Computed values

At the HISS level, a Co atom occupying a Pd lattice site (Co_Pd) in RuPt6Pd (P4/mmm) (substituted fraction x = 1/4) (remark: doubtful: the cells may be in different spin or electronic states, so their differences needn't come from the stated change) shows a density of states within about 0.4 eV of the Fermi level of 0.573 states/eV per atom.
At the HISS level, ordered SnTe0.5Se0.5 (P4/mmm) (remark: doubtful: the cell and its end members may not have kept one structure) shows an energy of mixing from SnTe and SnSe in the Fm-3m structure of 35.69 meV/atom.
According to PET-OMat-S (machine-learned potential), a neutral Ba interstitial (Ba_i) in Ba2TiNbO6 (Fm-3m) (30-atom host supercell, chemical potentials taken from the elemental phases) has a formation energy of 10.73 eV.
According to r2SCAN, a Sb atom occupying a Sn lattice site (Sb_Sn) (next to 4 Si) in ordered Si0.5Ge0.25Sn0.25 (P1) (substituted fraction x = 1/8) (remark: doubtful: it includes the strain energy of another functional's geometry) has a substitution energy of 0.34 eV.